## (H3O)Na3(SO4)2·H2O in P1, no spin
DFT (r2SCAN) results
ΔE_f: -1.53 eV/atom

## RuCuSr2O6 in I4/m, No. 87
DFT (r2SCAN) results
ΔE_f: -1.90 eV/atom